First-principles data

Formula, Space group, Functional, Formation energy [eV/atom]
triclinic C₆H₁₄CuN₄O₁₂, "P1̄, no. 2", r2SCAN+D3(BJ), -0.87